Simulation summary

Formula; Space group; Case; Functional; Remark; Result
tetragonal SrTiO3(001) (SrO termination), clean at the outset, after O→F exchange of 5.0 O per nm² with 2 F per O removed; -; removal of one surface atom as SrF2(g), cell area 1.21 nm²; rev-vdW-DF2//r²SCAN+rVV10; "not checked against measurements; a rebuilt layer, which a real surface needn't reach; an upper bound"; E_rem, lowest value among the sites found, any ligands sourced from the surface 4.68 eV
monoclinic gallia; -; gallium-site lithium next to oxygen-site sulfur, charge 0, on the Ga site with 4 O at 1.84 to 1.87 Å and the O site with 3 Ga at 1.84 to 1.94 Å, atom: S with 1 O at 1.73 Å, 2 Ga at 2.29 to 2.52 Å and 1 Li at 2.52 Å, part of the defect; PBEsol ΔSCF on r²SCAN geometries; such values missed their lab check, which had only other elements; S 2p XPS chemical shift vs. S on the O site (q = 0) 1.19 eV
ZrBr(ad) → Zr(ad) + Br(ad) on the Al-terminated D0₂₃ ZrAl3(110) slab; -; -; harmonic transition-state theory on RPBE//rev-vdW-DF2; -; "log10 k_fwd (s⁻¹) at 200 °C -0.3; log10 k_fwd (s⁻¹) at 300 °C 2.0; log10 k_fwd (s⁻¹) at 400 °C 3.5; log10 kb (s⁻¹ per site, unit coverages) at 300 °C 9.1"
monoclinic ZrO2, space group P21/c, doped with praseodymium (12.5% of cation sites) and containing 3.12% compensating oxygen vacancies; -; fully relaxed, single Zr28Pr4O62 SQS; HSE06 on r²SCAN+rVV10 geometries; "not checked against measurements; the polar phase is strongly distorted; 4f levels left out"; "highest occupied level relative to that of the polar Pca2_1 phase, aligned at the anions -0.11 eV; E_CBM − E_CBM(polar Pca21 phase), aligned at the anions -0.20 eV"
trimethylsilylated α-cristobalite SiO2(101) (2.4 OSiMe3/nm², 2.4 OH/nm²); -; band of the umbrella of CH3 bonded to Si (2 modes per cell) at the reacting site before the step O-H* + SiMe3(NMe2) → O-SiMe3* + HNMe2, simulation cell of 1.6 nm²; r²SCAN+rVV10; "such values missed their lab check in r2SCAN+rVV10; one of several forms of this termination"; "harmonic vibrational frequency (intensity-weighted average) 1266 cm⁻¹; vibrational wavenumber in the harmonic approximation with hydrogen exchanged for deuterium 1006 cm⁻¹"
RhSi (rhodium monosilicide); P213; unsupported nanowire of diameter 1.69 nm with its axis along [100], made, 82 atoms per unit cell, composition Rh41Si41; r²SCAN; -; "broken-bond fraction of the ideal bulk-truncated structure (bulk bonds ≤ 2.98 Å) 15 %; proportion of under-coordinated atoms in the unrelaxed, as-cut geometry 49 %"
CuAl2 (copper dialuminide); I4/mcm; suspended (100)-oriented film, 1.1 nm in thickness,, 11 atomic planes, both surfaces truncated at the Al plane 1.09 Å above the next Al plane, ordered array of 3.5 O adatoms per nm² on the upper surface, current in the [001] direction at 300 K; r²SCAN; "not checked against measurements; partly reconstructed from the ideal cut"; "ballistic conductance per unit width 6.87 G₀/nm; ballistic conductance normalised to cross-sectional area 0.484 ×10¹⁵ S/m²; ballistic conductance per unit area relative to bulk 0.434; σ/σ_bulk (same constant τ) 0.263; fraction of the adsorbate-free film's ballistic conductance along the same lattice direction 0.516"
4H-carborundum; -; silicon-site vanadium next to a carbon vacancy, lowest formation energy configuration for each q; HSE; not checked against measurements; "relaxation volume ΔV_rel of the +1 charge state, Fermi energy at the valence band edge 0.3 Å3; relaxation volume in charge state +1 with the Fermi level at the conduction band minimum 0.7 Å3; rate of change of the formation energy with equibiaxial tensile strain in (001), charge +1, Fermi level at the top of the valence band -63 meV/%; ∂E_form/∂ε for [100] uniaxial loading with free lateral relaxation, tensile strain positive, charge +1, Fermi energy at the VBM -25 meV/%"
a-InGaO (In:Ga = 1:5); -; Ga atom (bonded to 4 O at 1.81 to 1.89 Å), sample 6, generated by quenching, no defect introduced; r²SCAN with semicore states; "such values missed their lab check; a learned potential made the glass"; gallium-71 quadrupolar coupling C_Q -17.3 MHz
a-InZnO (In:Zn = 1:3); -; "O atom (bonded to 2 In and 2 Zn; 3.16 Å from the defect) at an O vacancy holding one H (charge -1; as H on metal; the missing O was bonded to 1 In and 3 Zn; nearest metals Zn at 1.5 Å, Zn at 1.9 Å, In at 2.2 Å, Zn at 2.7 Å and Zn at 2.9 Å)"; HSE06 on r²SCAN geometries; "such values missed their lab check; a learned potential made the glass; it may ionize in a larger cell; metals trap two of the electrons, and in HSE06 such forms are almost never as stable as charge +1; the sign means little, as η is near 1"; ¹⁷O quadrupole coupling constant (C_Q) 0.90 MHz
zinc blende indium(III) phosphide; -; phosphorus-site nitrogen next to indium-site silicon, charge +1, atom: N with 1 Si at 1.79 Å and 3 In at 2.39 Å, part of the defect; PBEsol ΔSCF on r²SCAN geometries; "such values missed their lab check; one k-point can split like atoms by about 0.3 eV"; N 1s XPS chemical shift vs. N on the P site (q = 0) 0.63 eV
an O vacancy with added NH near the interface of amorphous Al2O3 on amorphous InGaZnO4; -; 0.4 Å into the amorphous Al2O3 from interface 2; HSE; "one site in one model; a metastable level; the passivant doesn't stay bonded at the defect; includes a wider rearrangement of the stack; an unsure charge correction; this method missed its lab check"; Et − Ev (+5/+4), a-InGaZnO4 2.58 eV
surface step SiH3CH3(ads) → CH3(ads) + SiH3(ads) on RuSi(110) (CsCl type, Ru/Si termination) with 14.4 preadsorbed Si per nm²; -; A = 0.97 nm²; harmonic transition-state theory on r²SCAN+rVV10//rev-vdW-DF2; "the same calculation in rev-vdW-DF2 missed its lab check on clean surfaces' barriers; the surface itself rearranges; the layer rearranges into a higher form than its reference, and a lower one may exist"; log10 kb (s⁻¹ per site, unit coverages) at 300 °C -9.7
vacancy on the Ga site near the interface of SiO2 on both polar surfaces of Al0.25Ga0.75N; -; at 5.8 Å into Al0.25Ga0.75N off interface 1, the Al0.25Ga0.75N (0001) metal-polar face bordering SiO2, with bonds to 4 N; HSE; "one site in one model; the defect moves or rebonds away from this site; not converged with the cell's size; an unsure charge correction; this method missed its lab check; includes rebonding"; "optical (vertical) defect level for charge +3 → +2, referenced to the valence band edge of Al0.25Ga0.75N 2.26 eV; relaxation energy after the vertical transition from charge +3 to +2 1.40 eV; optical (vertical) defect level for charge +2 → +3, referenced to the valence band edge of Al0.25Ga0.75N -0.06 eV; relaxation energy after the vertical transition from charge +2 to +3 0.91 eV; configuration-coordinate difference ΔQ between the +3 and +2 charge states 12.8 amu^½ Å"
amorphous Ta2O5 with 4.7 OH per nm²; -; "surface O atom (bonded to 2 Ta; 2.0 Å below the adsorbate-free surface's top heavy atom) beside the adsorbed product of the step O-H* + O-AlMe2* → (O)2AlMe* + CH4 (earlier: AlMe3 monomer binds at O-H and loses Me as CH4), coverage 0.79 per nm²"; r²SCAN+rVV10; "one small patch, and a learned potential made the glass; the surface is metastable, as it has a lower form; the product may have lower forms"; internuclear distance of the oxygen-tantalum bond 1.92 Å
amorphous In-Ga-Zn oxide (In:Ga:Zn = 2:1:3); -; O atom (bonded to 1 Ga and 3 Zn at 1.89 to 2.18 Å), defect-free, quenched sample 5; r²SCAN with semicore states; "such values missed their lab check; a learned potential made the glass; the sign means little, as η is near 1"; ¹⁷O quadrupole coupling constant (C_Q) -1.11 MHz
(10-10) surface of β-Si3N4 bearing 4.5 NH2 and 4.5 NH per nm², after 0.8 NH2 per nm² were replaced by F; -; cell area 1.32 nm²; r²SCAN+rVV10; from a provisional projection; "arithmetic mean of the F-Si ICOHP over added F atoms bonded to 1 Si -8.21 eV; ⟨ICOBI⟩(F–Si), added F, CN_Si = 1 0.59"
(-6 6 7)//(-7 7 5) asymmetric tilt boundary between CsCl-type NiAl grains misoriented by 12.7° about [110]; -; -; GGA-PBEsol; not checked against measurements; specific grain boundary energy 1.09 J/m^2
pristine (0001) surface of hexagonal La2O3; -; ordered monolayer of the phosphonic acid C12H27O3P (R-PO(OH)2 → RPO3H* + H*, R = dodecyl, H* on a surface anion), 3.74 molecules per square nanometre, with 2 in the computational cell; rev-vdW-DF2; "this kind of calculation missed its lab check; such tilts were far too large; protons moved, so the layer isn't quite the equation's product; includes a rearrangement of the surface"; mean chain tilt from the substrate normal 48.5 deg
individual Pb atom on an uncovered RuAl(110) substrate; -; -; rev-vdW-DF2; -; "shortest interatomic distance to Ru at the equilibrium adsorption site (lowest in energy) 2.73 Å; height above the topmost atom of the clean surface at the most stable adsorption site 2.24 Å; Bader charge at the preferred adsorption site 0.29 e; absolute Hirshfeld spin moment of the adatom at its most stable site 0.00 Bohr magnetons"
NbSi2 (niobium disilicide); P6222; suspended (10-10)-oriented film, 1.2 nm in thickness,, 17 atomic planes thick, silicon outermost on each side, initially 0.66 Å from the silicon plane beneath; PBEsol on rescaled r²SCAN geometries; -; g(EF), electronic density of states per atom at the Fermi level 0.585 states/(eV atom)
ZrSiO4 (zirconium orthosilicate); I41/amd; Ga_i diffusion, path: the lowest for long-range travel along one line, charge +3; GGA-PBEsol; not checked against measurements; "E_mig 0.27 eV; migration volume ΔVm = ∂Em/∂P 1.6 Å3; strain derivative of the migration barrier for biaxial strain in the (001) plane (tensile positive) -53 meV/%; strain derivative of the migration barrier for uniaxial stress along [100] (tensile strain positive) -25 meV/%"
Zn replacing Hf near the interface of an amorphous HfO2 layer on amorphous InGaZn4O7; -; a-HfO2 side, 1.0 Å from interface 2, site with 7 O nearest neighbors; HSE; "one site in one model; a metastable level; includes a wider rearrangement of the stack; involves a charge at which the stack's own anions bond to each other; not converged with the cell's size; this method missed its lab check; includes rebonding"; configuration-coordinate difference ΔQ between the +2 and +1 charge states 29.9 amu^½ Å
elementary step CCHNH* → CCHN* + H* at the Co/Si-terminated (110) surface of CoSi2; -; -; optB88-vdW//rev-vdW-DF2; not checked against measurements; reaction energy for separately adsorbed reactants and products 0.19 eV